DFT results

crystal & functional & shortest bond from adsorbate Hf to surface Si [Å] & shortest bond from adsorbate Hf to surface Hf [Å] & shortest bond from adsorbate C to surface Hf [Å] & longest Hf-C bond length within the adsorbate [Å] & longest C-C bond length within the adsorbate [Å] \\
\hline
HfCp adsorbed on Si-terminated HfSi(210) (axes b < c < a) & rev-vdW-DF2 & 2.54 & 3.14 & 2.86 & 2.51 & 1.43 \\